Calculated properties

compound	symmetry	system	method	lowest optical phonon frequency at Γ (imaginary shown as negative) [1/cm]
trigonal Mo₂SSe₂Te	P3m1	+0.5% biaxial strain in the (0001) plane	PBE+D3(BJ)	31.17
rhombohedral Mg₂GeZnO₄	R3m	-	SevenNet-l3i5 (machine-learned potential)	-98.28